Calculations on Ba2Nb5O9 (P4/mmm) (+0.75% biaxial strain in the (100) plane) with DFT (PBEsol) yield a density of states within about 0.4 eV of the Fermi level of 0.214 states/eV per atom, an energy relative to the unstrained cell of 1.918 meV/atom and a mean in-plane stress, positive in tension of 3.125 GPa. Calculations on Ba2UMnO6 (Fm-3m) with DFT (PBEsol) yield a formation energy of -2.88 eV per atom. With EAM (force field), we obtain for PtAuAg₂ (R3̄m) (uniaxially strained by +1.2% along [0001]) a volume of 16.2 Å³ per atom. With MACE-MPA-0 (machine-learned potential), we obtain for SrYAgSe₃ (Cmcm) (+0.5% equibiaxial strain in (100)) a volume of 26.2 Å³ per atom. With r2SCAN meta-GGA, we obtain for kesterite Ag₂ZnSiS₄ a theoretical smallest direct gap of 2.275 eV. When Ag2ZnSiS4 (monoclinic, Pc) is measured, the band gap is 3.28 eV (direct). Calculations on Ru₃CoPtNi (P4mm) with DFT-LDA (remark: doubtful: it includes the strain energy of another functional's geometry) yield a formation energy of 0.15 eV per atom. With MACE-MPA-0 (machine-learned potential), we obtain for Sr2SnGeO6 (C2/m) a shear modulus (Hill average) of 67.84 GPa, a Young's modulus (Hill average) of 177.8 GPa, a Poisson's ratio (Hill average) of 0.310, a longitudinal speed of sound in a polycrystal of 6.346 km/s, a transverse speed of sound in a polycrystal of 3.328 km/s and an elastic Debye temperature of 477.0 K. Calculations on Fe₄Ir₂GaSn (P4̄m2) (in the Fe₄Ir₂GaGe lattice) with PET-OMat-S (machine-learned potential) yield an elastic constant C44 of 125.1 GPa, a Poisson's ratio (Hill average) of 0.350, a longitudinal speed of sound in a polycrystal of 4.836 km/s, a transverse speed of sound in a polycrystal of 2.323 km/s and an elastic Debye temperature of 330.0 K. Calculations on Bi₂WO₆ (Aea2) (+1% equibiaxial strain in (100)) with HSE06 hybrid DFT yield a theoretical band gap of 3.65 eV. With HSE06 hybrid DFT, we obtain for Sc₅Ga₄ (C2/m) (in the Sc₅Pb₄ lattice) a density of states within about 0.2 eV of the Fermi level of 0.668 states/eV per atom. With mBJ, we obtain for CrSiS₃ (R3̄) (remark: not the ground state) a net magnetic moment of 0.60 μB per atom. With MACE-MPA-0 (machine-learned potential), we obtain for BaCuBiS3 (P21/m) a shear modulus (Hill average) of 21.71 GPa, a Young's modulus (Hill average) of 56.17 GPa, a Poisson's ratio (Hill average) of 0.294, a longitudinal speed of sound in a polycrystal of 3.718 km/s, a transverse speed of sound in a polycrystal of 2.009 km/s and an elastic Debye temperature of 225.2 K. Calculations on YSc₃Sb₃Te (Immm) (Immm chemical order, 50% hetero-pairs) with PET-OMat-S (machine-learned potential) yield a bulk modulus of 61 GPa. Calculations on layered LiCoO₂ with GW (G0W0 from PBE) yield a theoretical band gap of 2.05 eV. With rev-vdW-DF2, we obtain for PtNiF₂ (R3̄m) (+3.6% biaxial strain parallel to (0001), zero out-of-plane strain) a density of states within about 0.2 eV of the Fermi level of 0.864 states/eV per atom, a mean Fermi velocity of 2.287 10⁵ m/s, a spin polarisation near the Fermi level of -5.72 %, a largest spin moment on one atom of 1.618 μB, an energy relative to the unstrained cell of 20.61 meV/atom and a mean in-plane stress, positive in tension of 6.290 GPa. With HSE06 hybrid DFT, we obtain for AgGaS2 (R3m) (on the lattice of AgAlS2) a theoretical smallest direct gap of 1.838 eV, a hole mass (harmonic mean over directions) of 0.556 m_e and a median energy of the optical transitions of 6.274 eV. As measured, unstrained AgGaS2 (I-42d) has a band gap of 2.7 eV.